amorphous In2O3, O atom (bonded to 3 In; 3.05 Å from the defect) at interstitial H (charge -1; as a hydroxyl; nearest metals In at 2.7 Å, In at 2.8 Å, In at 2.9 Å, In at 3.0 Å and In at 3.1 Å) | DFT-r2SCAN (remark: not checked against measurements; a learned potential made the glass; it may ionize in a larger cell; metals trap two of the electrons, and in HSE06 such forms are almost never as stable as charge +1; without the cell's charged background, about 0.2 eV higher per unit of positive charge; with the core hole its sign may differ) | O 1s binding energy shift without final-state effects, relative to the O average in the defect-free film: -0.29 eV | ΔEB(O 1s, initial state) with respect to the same site in the defect-free cell: -0.12 eV
amorphous Ta2O5 with 4.7 OH/nm², tetrakis(dimethylamido)hafnium adsorbed on a full inhibitor layer of acetic acid (bound by AcOH + OH* → C2H3O2* + H2O; 3.9 per nm²), less one molecule per cell,, 1.27 nm² supercell, gas pressure 10 Pa | transition-state theory on r2SCAN+rVV10 (remark: not checked against measurements; one patch of a glass that a learned potential made; the slab has a lower form; with estimated vibrations) | common logarithm of the fraction of sites occupied by the intact molecule at equilibrium at 250 °C, disregarding reactions: -7.6
*Al(CH3)2ClF → *Al(CH3)2Cl + *F on the Al/Ir-terminated IrAl(110) facet | RPBE//rev-vdW-DF2 (remark: this method puts whole depositions too far uphill) | reaction energy at infinite separation of the adsorbed species: 0.12 eV
rearranged form of bare C54-TiSi2(001), after adsorbing 7.7 Cl per nm², reaction 1/2 Cl2(g) → Cl(surface), surface area of 1.57 nm² per cell | rev-vdW-DF2//r2SCAN+rVV10 (remark: not checked against measurements; a rebuilt layer, which a real surface needn't reach) | cumulative average reaction energy up to this coverage, starting from zero: -2.34 eV | ΔEr averaged over the coverage interval starting at 5.1 nm⁻² and ending at this coverage: -1.67 eV
ZnO, O vacancy, neutral defects at 1e20 cm⁻³ | PBEsol (partly with r2SCAN force constants) + T-matrix and Boltzmann transport (remark: the same calculation in r2SCAN missed its lab check; the longest shear waves are probably too slow; a lower structure may have been missed; this charge state may not be the stable one) | average phonon-defect scattering rate at 0.5 THz: 0.030 ns⁻¹ | average phonon-defect scattering rate at 1 THz: 0.37 ns⁻¹
surface reaction Ru(CO)2_ads → Ru(CO)_ads + CO_ads over Ru(0001) | harmonic transition-state theory on optB88-vdW//rev-vdW-DF2 (remark: the same calculation in rev-vdW-DF2 missed its lab check on barriers) | log10 of the forward rate coefficient in s⁻¹ at 200 °C: 9.9 | log10 of the forward rate coefficient in s⁻¹ at 300 °C: 10.6 | log10 of the forward rate coefficient in s⁻¹ at 400 °C: 11.1 | base-10 logarithm of the per-site reverse rate constant in s⁻¹ at 300 °C and unit coverages: 10.1
beta-Ga2O3 (C2/m), substitutional Cr on the Ga site (CrGa), 6-fold O-coordinated Ga site, mean distance 2.00 Å, total magnetic moment 2 μB for q = +1 and 3 μB for q = 0 | DD-r2SCAN (remark: such values missed their lab check) | Franck–Condon shift dFC in charge state +1, from the geometry of charge state 0: 0.97 eV | Huang–Rhys factor on the q = +1 potential energy surface, starting from the q = 0 structure: 16 | effective harmonic phonon energy of the q = +1 potential energy curve in the +1/0 configuration coordinate diagram: 53 meV | Franck–Condon shift dFC in charge state 0, from the geometry of charge state +1: 1.07 eV | Huang–Rhys factor on the q = 0 potential energy surface, starting from the q = +1 structure: 18 | effective harmonic phonon energy of the q = 0 potential energy curve in the +1/0 configuration coordinate diagram: 53 meV
pristine RuAl (110) facet, surface Ru atom (bonded to 2 H, 6 Al and 4 Ru; 0.1 Å above the adsorbate-free surface's top heavy atom) beside reacted CoCp2 (split into C10H8Co (on Ru) and 2 × H (on Ru)), coverage = 1.00/nm2 | r2SCAN+rVV10 (remark: other products may be lower) | minimum bond distance r_min(Ru–H): 1.81 Å | distance from Ru to its farthest bonded H neighbor: 1.82 Å | minimum bond distance r_min(Ru–Al): 2.58 Å | distance from Ru to its farthest bonded Al neighbor: 2.64 Å | shortest Ru-Ru bond distance: 3.00 Å | maximum Ru–Ru bond length: 3.05 Å
formation of surface-bound cyclopentadienyl and SiCl3 from adsorbed cyclo[CH(SiCl3)CHCHCHCH] on the Ni termination of δ-Ni2Si(100) (lattice constants b < a < c) | rev-vdW-DF2 (remark: this method missed its lab check) | activation barrier relative to the adsorbed reactant: 1.20 eV | apparent activation barrier, referenced to the gas-phase reactant: -1.01 eV
Al3Ti (I4/mmm), exchange of a host Ti atom with a neighboring Ti vacancy, TiAl3-type (D0_22), jump distance 3.83 Å, fractional displacement (0, -1, 0) | RPBE + a wind-force scattering model (remark: the same calculation in r2SCAN missed its lab check; another atom leaves its site on the way; its sign is often wrong in transition metals) | electron-wind parameter K = ρZ_wind for I ∥ jump vector, counted negative when the wind drives the atom along the electron flow: -691 μΩ·cm
InGaZnO4 (amorphous, low density, 5.24 g/cm³), O atom (bonded to 2 In and 2 Zn at 2.09 to 2.28 Å), defect-free quenched configuration #7 | LAK on r2SCAN geometries (remark: such values missed their lab check; a learned potential made the glass) | electric quadrupole coupling constant C_Q of the O-17 nucleus: -2.14 MHz
CuAu3 (Pm-3m), averaged over orientations, single crystal with fully diffuse surfaces | r2SCAN + a Boltzmann size-effect model (remark: not checked against measurements; its bulk resistivity comes from a calculation that missed its lab check) | film resistivity ρ at t = 5 nm, T = 295 K: 14.1 μΩ·cm | film resistivity ρ at t = 10 nm, T = 295 K: 9.85 μΩ·cm | film resistivity ρ at t = 20 nm, T = 295 K: 7.46 μΩ·cm | film resistivity ρ at t = 50 nm, T = 295 K: 5.90 μΩ·cm